{"formula": "PtTaNbTe6", "sg": "Cm", "case": "-3% isotropic strain within the (001) plane", "xc": "rVV10", "calculated band gap [eV]": 0.00}